Computed values

Hf2 La1 Na1 O6 (space group P4/mmm, tetragonal), lattice parameters set to NaLaTi2O6 values by GGA-PBE => average nearest-neighbor distance ⟨d_NN⟩ 2.101 angstrom, mean Hf-site bond distance (CN = 6) 1.969 angstrom
Ba3 Hf1 O9 Ti2 (space group Pmm2, orthorhombic) by GGA-PBE (remark: doubtful) => hole eff. mass (directional harmonic avg.) 1.276 m0
AlInO3 (space group R3c), +1.6% biaxial strain in the (0001) plane by AM05 => calculated bandgap 2.25 eV
rock-salt SrO (space group Fm-3m), -1% uniaxial strain along [001] by GGA-PBEsol => calculated direct band gap 3.205 eV; vs experiment: unstrained SrO (NaCl structure, Fm-3m): smallest direct gap = 5.79 eV (2 K, at X)
Fe1 Sb1 V1 (space group F-43m, cubic) by GGA-PBEsol => compression modulus 179 GPa
Ge1 Nb1 (space group Fm-3m, cubic) by optB86b-vdW => E_form -0.12 eV per atom
PbFe2HfO6 (space group R3) by GGA-PBEsol => calculated direct band gap 0.839 eV
Mg1 O7 Sn2 Sr2 (space group P-421m, tetragonal) by GGA-PBEsol (remark: doubtful) => hole eff. mass (directional harmonic avg.) 1.247 m0
Al1 N3 Sc1 Y1 (space group I4mm, tetragonal) by SevenNet-0 (machine-learned potential) (remark: without LO-TO splitting) => top zone-centre optical mode 708 cm⁻¹
Al1 Ga2 Sb3 (space group P3m1, trigonal) by PBEsol+D3(BJ) => Voigt–Reuss–Hill shear modulus 31.64 GPa, E_Hill 80.10 GPa, elastic stiffness constant C11 104.8 GPa, elastic stiffness constant C12 36.30 GPa, elastic stiffness constant C13 29.83 GPa
Bi3 Ge1 Sb1 Te7 (space group P3m1, trigonal), +1.2% axial strain in the [11-20] direction by rev-vdW-DF2 (remark: doubtful: the gap is so narrow that the bands may be inverted) => conduction-band effective mass 0.10 m0
Ni2 Pt1 (space group Immm, orthorhombic), -2% axial strain in the [100] direction by GGA-PBEsol => cell volume per atom 12.0 Å3/atom